We ran CHGNet 0.3.0 (machine-learned potential) on a two-dimensional crystal of Bi2S3 and found that its average in-plane Young's modulus of the sheet is 18.76 N/m.